DFT results

| Crystal | Space group | Case | Theory | Remark | Result |
|---|---|---|---|---|---|
| RuTi | Pm-3m | Ga migration by the vacancy mechanism, on Ti's site, paired with a vacancy of Ti | RPBE on r2SCAN geometries | the same calculation in r2SCAN missed its lab check; an upper bound | activation energy of diffusion at a fixed vacancy concentration 2.63 eV |
| CH3OH(a) → CH3O(a) + H(a) on the Ir(211) surface with a preadsorbed fluorine density of 12.8 atoms/nm² | - | periodic surface cell of 1.09 square nanometres | harmonic transition-state theory on rev-vdW-DF2 | this method missed its lab check on clean surfaces' barriers; the barrier may be far too high, as the path may not begin at the reactant's lowest pose | log10 of the forward rate constant in s⁻¹ (200 °C) -5.0; log10 of the forward rate constant in s⁻¹ (300 °C) -1.9; log10 of the forward rate constant in s⁻¹ (400 °C) 0.3 |
| rutile GeO2 | P42/mnm | Ga on Ge's site next to Si on Ge's site, charge -1, C2v symmetry, atom: the defect's Si, with 6 O as neighbours | DFT (r2SCAN) | - | on-site force constant (stiffest axis, with all other atoms held) 34.5 eV/Å²; on-site force constant (middle axis, with all other atoms held) 26.6 eV/Å²; on-site force constant (softest axis, with all other atoms held) 15.9 eV/Å² |
| bulk GaAs (F-43m) in which 3.12% of the gallium sites are occupied by calcium (impurity density 6.9×10²⁰ cm⁻³) | - | regularly spaced neutral dopants, constrained to the pristine r2SCAN cell, no SO coupling | HSE06 on r2SCAN geometries | this method missed its lab check | calculated change in the band gap (undoped host with as many holes in jellium) -0.017 eV; rise of the absorption edge (undoped host with as many holes in jellium) 0.424 eV; optical effective mass (undoped host with as many holes in jellium) 0.401 m_e; unscreened plasma energy (undoped host with as many holes in jellium) 1.54 eV |
| intermediate in the homogeneous gas-phase conversion of Rh(CH2CHCH2)(CO)2 and PH3 into Rh(PH2)(CO)2 and CH3CHCH2 via protolysis | - | singlet spin state, its reacting bonds limited to the old rhodium–carbon and the new rhodium–phosphorus | r2SCAN-D4//ωB97X-D3(BJ) | not checked against measurements | enthalpy at 298 K relative to the separated reactants 15.4 kJ/mol |
| polar orthorhombic (Pca21) Hf0.75Zr0.25O2 with Ca on 3.12% of the cation sites and compensating vacancies on 1.56% of the O sites | - | 0 GPa, one Hf23Zr8CaO63 quasirandom supercell, spatially uniform +P to −P switching, tetragonal pathway | DFT (PBEsol) | the same calculation in r2SCAN+rVV10 missed its lab check; real films switch at far lower fields | intrinsic coercive field from the path's steepest slope (forward) 12.1 MV/cm; intrinsic coercive field from the path's steepest slope (backward) 10.7 MV/cm |
| polar orthorhombic (Pca21) HfO2 with Tb on 6.25% of the cation sites and compensating vacancies on 1.56% of the O sites | - | fully relaxed, single Hf30Tb2O63 SQS | DFT-LDA | not checked against measurements | Hill bulk modulus 228 GPa; Hill shear modulus 110 GPa |
| α-cristobalite SiO2(101) with single silanols (one OH per surface Si) at 4.9 per nm² | - | reaction O-AlMeCl* + OH → O-AlCl(OH)* + Me (ligand's substitution by a radical; following O-H* + AlMe2Cl → O-AlMeCl* + CH4; the grafted Al is bonded to one O and one OH of the surface), 1.63 nm² simulation cell | transition-state theory on RPBE//r2SCAN+rVV10 | not checked against measurements; a barrierless path may exist; the saddle may be that of another motion; the surface has already gained unpaired spins | log10 of the rate constant of crossing the barrier in s⁻¹ (from the adsorbed state, 100 °C) 6.5; log10 of the rate constant of crossing the barrier in s⁻¹ (from the adsorbed state, 200 °C) 7.5; log10 of the rate constant of crossing the barrier in s⁻¹ (from the adsorbed state, 300 °C) 8.1; log10 of the rate constant of crossing the barrier in s⁻¹ (from the adsorbed state, 400 °C) 8.5 |
| uncovered (111) face of copper | - | Zr atom (bonded to 3 N and 5 C) of intact adsorbed ZrCp(NMe2)3, θ = 0.67 nm⁻² | r2SCAN ΔSCF on r2SCAN+rVV10 geometries | not checked against measurements; less sure for a transition metal in a compound | core-level Zr 3d5/2 binding-energy shift (relative to Zr bonded to 3 N and 5 C in gaseous ZrCp(NMe2)3, after adding the adsorbate-free surface's work function) 0.27 eV; initial-state part of the Zr 3d5/2 shift (relative to Zr bonded to 3 N and 5 C in gaseous ZrCp(NMe2)3, after adding the adsorbate-free surface's work function) 2.54 eV; final-state (screening) part of the Zr 3d5/2 shift (relative to Zr bonded to 3 N and 5 C in gaseous ZrCp(NMe2)3, after adding the adsorbate-free surface's work function) -2.27 eV |
| B3 aluminium antimonide | - | Cu interstitial defect, in the q = +1 charge state | DFT (PBEsol) | its small supercell probably lowers the symmetry | distance from Cu to Al (the 3 nearest Al) 2.62 Å; distance from Cu to Sb (the 3 nearest Sb) 2.62 Å |
| B on Si's site with added H near the interface of pseudomorphic Si0.75Ge0.25 on Si(001) | - | 7.5 Å into the Si from interface 1 | hybrid DFT (HSE06) | one site in one model; not checked against measurements | passivation reaction energy (negative if exothermic) exchanging atoms with H2 molecules (Fermi level at mid-gap of Si0.75Ge0.25) 0.72 eV |
| amorphous In-Ga-O with In:Ga = 1:5 | - | Ga atom (bonded to 5 O; 3.88 Å from the defect) (the lower in shift of 2 such) at an O vacancy (charge 0; the missing O was bonded to 3 Ga; nearest metals Ga at 1.4 Å, Ga at 1.6 Å, Ga at 2.8 Å, Ga at 3.2 Å and Ga at 3.4 Å) | DFT (r2SCAN) | not checked against measurements; a learned potential made the glass; with the core hole its sign may differ | initial-state Ga 1s binding-energy shift (relative to its element's mean in the defect-free film) -0.01 eV; initial-state Ga 1s binding-energy shift (relative to the same atom without the defect) -0.09 eV |
| HfI4/c-TaN(100), clean surface, distorted | - | molecularly adsorbed at 0.65 per nm² | vdW-DF2 | the same calculation in r2SCAN+rVV10 missed its lab check; the clean slab has a lower form in this method; distant slab atoms move, so it may depend on the cell's size; the thin slab distorts; the surface is metastable, as it has a lower form | adsorption energy (negative if bound) -2.84 eV |
| Ta2AlC | P63/mmc | Zn on C's site | DFT (r2SCAN) | - | magnetic moment of Zn 0 μB; relaxation volume 13.6 Å³; shortest Zn-Ta distance 2.36 Å |
| amorphous phase of In-Ga-Zn-O with 5:1:6 cation stoichiometry | - | Zn atom (bonded to 4 O; 3.48 Å from the defect) at an O vacancy holding one H (charge -1; as H on metal; the missing O was bonded to 2 In and 2 Zn; nearest metals Zn at 2.0 Å, In at 2.0 Å, Zn at 2.2 Å, In at 2.4 Å and Zn at 3.1 Å) | DFT (r2SCAN) | not checked against measurements; a learned potential made the glass; it may ionize in a larger cell; metals trap two of the electrons, and in HSE06 such forms are almost never as stable as charge +1; without the cell's charged background, about 0.2 eV higher per unit of positive charge; with the core hole its sign may differ | initial-state Zn 1s binding-energy shift (relative to its element's mean in the defect-free film) -0.38 eV; initial-state Zn 1s binding-energy shift (relative to the same atom without the defect) 0.10 eV |
| beta-Si3N4 (0001) (clean surface) | - | C atom (bonded to F and 2 C, and to N of the surface) of intact adsorbed hexafluorobutadiene, θ = 0.67 nm⁻² | r2SCAN+rVV10 | the surface is metastable, as it has a lower form; at best metastable, as a reacted form is lower | bond length C-F 1.39 Å; shortest bond length C-C 1.51 Å; longest bond length C-C 1.60 Å; bond length C-N (to the surface) 1.43 Å; height above the adsorbate-free surface's top heavy atom 1.1 Å |
| amorphous In-Ga-O with In:Ga = 1:1 | - | O atom (neighbours In at 2.04 Å (which has 5 O), In at 2.05 Å (5 O), In at 2.22 Å (5 O); 2.55 Å from the defect) at an O vacancy holding one H (charge -1; as H on metal; the missing O was bonded to 3 In and 1 Ga; nearest metals In at 1.6 Å, Ga at 1.7 Å, In at 2.4 Å, In at 2.4 Å and Ga at 3.6 Å) | DFT (r2SCAN) | such values missed their lab check; a learned potential made the glass; metals trap two of the electrons, and in HSE06 such forms are almost never as stable as charge +1; the sign means little, as η is near 1 | quadrupole coupling C_Q of ¹⁷O 3.34 MHz; field-gradient asymmetry η 0.96 |
| amorphous phase of In-Ga-Zn-O with 3:1:1 cation stoichiometry | - | In atom (bonded to 5 O and 1 H; to 5 O without the defect; 2.18 Å from the defect) at interstitial H (charge -1; as H on metal; nearest metals In at 1.8 Å, In at 2.2 Å, In at 2.8 Å, Ga at 3.6 Å and In at 3.6 Å) | DFT (r2SCAN) | not checked against measurements; a learned potential made the glass; the structure isn't a minimum in HSE06; usually not the lowest form at this charge; includes a lasting rearrangement of the glass; without the cell's charged background, about 0.2 eV higher per unit of positive charge; with the core hole its sign may differ | initial-state In 1s binding-energy shift (relative to its element's mean in the defect-free film) -0.16 eV; initial-state In 1s binding-energy shift (relative to the same atom without the defect) 0.10 eV |
| amorphous In-Ga-O with In:Ga = 3:1 | - | hydroxyl's H at interstitial H (charge +1) | HSE06 on r2SCAN geometries | such values missed their lab check, which had only other elements; a learned potential made the glass; some sites aren't minima in HSE06; some sites include a lasting rearrangement of the glass | size of the quadrupole coupling C_Q of ²H (mean over 33 sites) 0.239 MHz; size of the quadrupole coupling C_Q of ²H (lowest of 33 sites) 0.141 MHz; size of the quadrupole coupling C_Q of ²H (highest of 33 sites) 0.289 MHz; scatter (1σ) of the size of the quadrupole coupling C_Q of ²H (over 33 sites) 0.040 MHz; size of the quadrupole coupling C_Q of ²H (mean over the 9 sites where its O is bonded to 2 In and 1 Ga) 0.232 MHz; size of the quadrupole coupling C_Q of ²H (mean over the 17 sites where its O is bonded to 3 In) 0.235 MHz |
| bixbyite-phase In2O3(111) after hydroxylation, with 3.4 OH/nm² in bridging positions | - | surface O atom (bonded to 2 H and In; donating 2 H bonds to O; 0.7 Å above the adsorbate-free surface's top heavy atom) beside reacted hexafluoroacetylacetone (enol) (split into C5HF6O2 (on In) and H (on O)), θ = 0.56 nm⁻² | PBEsol ΔSCF on r2SCAN+rVV10 geometries | its lab check passed, but had no case like this; other products may be lower | core-level O 1s binding energy (from the vacuum level of the adsorbate-free surface, calibrated to one measured line) 537.99 eV; core-level O 1s binding-energy shift (relative to the substrate's own line) 3.93 eV |
| CH3C(CH2)(CH3)N(ads) → CH3C(CH2)CH3(ads) + N(ads) on Mo3Si(110) (Si termination, Si precoverage 14.8 nm⁻²) | - | periodic surface cell of 1.35 square nanometres | harmonic transition-state theory on r2SCAN+rVV10//rev-vdW-DF2 | the same calculation in rev-vdW-DF2 missed its lab check on clean surfaces' barriers; the surface itself rearranges; the layer rearranges into a higher form than its reference, and a lower one may exist; an adsorbed state may be short-lived; the layer rearranges into a lower form than its reference; the layer has a lower arrangement that the search missed; the barrier may be too low, as DFT didn't follow the whole path | log10 of the backward rate constant in s⁻¹ (300 °C, per site at unit coverages) 3.8 |
| amorphous Ga-Zn oxide (Ga:Zn = 2:1) | - | O atom (bonded to 3 Ga; 2.80 Å from the defect) at an O vacancy (charge 0; the missing O was bonded to 2 Ga and 1 Zn; nearest metals Ga at 1.4 Å, Ga at 1.5 Å, Zn at 2.1 Å, Zn at 3.1 Å and Ga at 3.1 Å) | LAK on r2SCAN geometries | such values missed their lab check; a learned potential made the glass | quadrupole coupling C_Q of ¹⁷O 5.28 MHz |
| α-aluminium oxide | #167 | pair made of a Hf-on-Al substitution and a missing Al atom, charge +2, spin 2, about C1 symmetry, nucleus: O with 4 Al at 1.89 to 2.04 Å, 5.11 Å from the atom with the most spin | r2SCAN on HSE06 geometries | the ground state is unsure; in a test radical the isotropic part was over 25% off the all-electron value | isotropic ¹⁷O hyperfine coupling a -11.4 MHz; axial ¹⁷O hyperfine coupling b (A∥ = a + 2b) -10.0 MHz |
| the reaction CHCC* → CCC* + H* on Al/Cu-terminated θ-CuAl2(101) | - | - | rev-vdW-DF2 | the surface itself rearranges | C-H distance in the transition state (breaking bond) 1.69 Å; magnitude of the transition state's imaginary frequency (rigid slab) 1130 cm-1; net Bader charge on the adsorbate in the transition state -2.91 e; zero-point correction to the forward barrier -0.15 eV |